Calculated properties

crystal & symmetry & system & functional & density of states within about 0.2 eV of the Fermi energy [states/eV per atom] & ΔE vs. the undeformed cell [meV atom⁻¹] & direction-averaged in-plane stress σ$_{ip}$ (positive for tension) [GPa] \\
\hline
monoclinic BaSb$_{2}$ (barium antimonide) & P2$_{1}$/m & -1.5% biaxial strain parallel to (001) & DFT-PBEsol & 0.200 & 2.922 & -0.850 \\